First-principles data

Task: estimate the HSE06+D3(BJ) result for C2H6Br2SSe (P21/c) (at 1 GPa).
Answer: calculated minimum vertical band gap 3.399 eV

Task: estimate the PBEsol+D3 result for HI3 (P21/m) (at 4.5 GPa) (remark: doubtful: the gap is so narrow that the bands may be crossed or inverted).
Answer: calculated minimum vertical band gap 0.107 eV

Task: estimate the HSE06 hybrid DFT result for ordered In0.25Ga0.375Al0.375As (P3m1).
Answer: calculated minimum vertical band gap 1.173 eV and directionally averaged hole effective mass (harmonic mean) 0.216 mₑ

Task: estimate the B3LYP result for InBrF (C2/m).
Answer: calculated minimum vertical band gap 3.231 eV

Task: estimate the WC result for Ba2PbTiO6 (Fm-3m).
Answer: calculated minimum vertical band gap 1.701 eV

Task: estimate the HSE06+D3(BJ) result for C28H16S2 (P21/c) (at 6 GPa) (remark: doubtful: the cell isn't fully relaxed).
Answer: calculated minimum vertical band gap 2.540 eV

Task: estimate the CAM-B3LYP result for Tl3KI4 (Cmmm).
Answer: calculated minimum vertical band gap 5.233 eV

Task: estimate the r2SCAN+D3(BJ) result for C6H6N2O2Te (P-1) (at 0.5 GPa).
Answer: calculated minimum vertical band gap 2.331 eV

Q: What does r2SCAN meta-GGA give for HfCaSiGeO7 (P1)?
A: The calculated minimum vertical band gap is 5.182 eV.

Task: estimate the HSE06+D3(BJ) result for Al2Cd2Te5 (P-3m1).
Answer: calculated minimum vertical band gap 0.857 eV

Task: estimate the DFT (PBEsol) result for ordered CuCNSe0.5S0.5 (P3m1).
Answer: calculated minimum vertical band gap 1.753 eV

Task: estimate the MN15 result for Cu4HfZrSe6 (Pm).
Answer: calculated minimum vertical band gap 2.690 eV

Task: estimate the evGW@r2SCAN result for AlScIn2O6 (C2/m).
Answer: calculated minimum vertical band gap 3.704 eV

Q: What does r2SCANh give for C28H14O6 (P21/c) (at 8 GPa)?
A: The calculated minimum vertical band gap is 0.903 eV.

Task: estimate the HSE06 hybrid DFT result for LaBaNO (R3m) (-2.4% biaxial strain in the (0001) plane, other dimensions held).
Answer: calculated minimum vertical band gap 1.690 eV and directionally averaged hole effective mass (harmonic mean) 0.953 mₑ

Task: estimate the evGW@r2SCAN result for Ga4AlBN6 (P3m1).
Answer: calculated minimum vertical band gap 4.151 eV